Calculated properties

- NiCo2Ru2 [P2/m, #10], under biaxial strain of -2% in the (001) plane: PBEsol frequency of the lowest Γ-point optical mode (negative values denote imaginary frequencies) 93.53 1/cm
- NaCs2AsCl6 [Fm-3m, #225]: PBEsol theoretical min. direct gap 3.193 eV
- AgCuMg2Sb2 [P-4m2, #115]: PBEsol bulk modulus B 71 GPa
- ordered Zr0.5Ti0.5SeTe [P3m1, #156], uniaxial [11-20] strain of +1%, laterally clamped: rVV10 DOS near EF (about ±0.2 eV) 0.366 states/eV per atom, strain energy Es 0.628 meV/atom, σ_uniaxial (tensile > 0) 0.756 GPa